When a free-standing 2D crystal of ScTl₅S₄ (C2/m) (layer number N = 1) is calculated with rVV10, the cleavage energy is 0.50 J m-2.
We ran r2SCAN+rVV10 on a sheet of V3CrSe8 (R-3m) (1 layer) and found that its cleavage energy is 0.34 J m-2.